Calculated properties

Crystal  Space group  Theory  Result
tetragonal CoIr4Al5  P4/mmm, #123  DFT-r2SCAN  magnitude of the spin contribution to the cobalt magnetic moment in the presence of SOC 0.84 Bohr magnetons
hexagonal BaSrNi4Si2  P-6m2, #187  DFT-r2SCAN  average Bader volume of Ba 27.7 Å³; average Bader volume of Sr 20.0 Å³; average Bader volume of Ni 16.4 Å³; average Bader volume of Si 19.3 Å³
orthorhombic Zr3TaRu4  Pmmm, #47  DFT-r2SCAN  mean atomic volume 17 A^3/atom
orthorhombic MgAu2Sn  Cmcm, #63  DFT-r2SCAN  mean atomic volume 20 A^3/atom
orthorhombic CaSn2S5  Pmmn, #59  r2SCAN+rVV10 shifted to the HSE06 gap  long-wavelength refractive index 2.32; electronic dielectric constant 5.39; real part of the complex refractive index at 589 nm 2.50; long-wavelength Δn 0.116; birefringence (λ = 589 nm) 0.125; threshold energy for direct absorption of 1 per micrometer 2.27 eV
hexagonal Zr6RuGe2  P-62m, #189  DFT-r2SCAN  calculated bandgap energy 0.0 eV
Ba(SeH)I  C2/m  r2SCAN+rVV10 shifted to the HSE06 gap  long-wavelength refractive index 1.91; electronic dielectric constant 3.64; real part of the complex refractive index at 589 nm 1.97; long-wavelength Δn 0.023; birefringence (λ = 589 nm) 0.028; Vd 22
trigonal NaLiTa2Se4  P-3m1, #164  DFT-HSE06  calculated bandgap energy 0.9 eV
tetragonal Ti4MnCo3  P4/mmm, #123  DFT-r2SCAN  μ_0M_s 0.23 T; DOS spin polarization at EF 52 %
Ca2MgZn4Ga3  P-4m2  DFT-r2SCAN  CIELAB lightness L* 78; a* (CIELAB colour) -5; b* -3; metric chroma C*ab 6
stannite-type Cu2MnGeSe4  -  DFT-r2SCAN  valence-band separation Ev1 − Ev2 within the VBM spin channel 0.00 eV
monoclinic K2LaSbTe4  P2/m, #10  r2SCAN+rVV10  abs(CQ) for Sb 33.5 MHz; highest Sb NQR frequency 8.91 MHz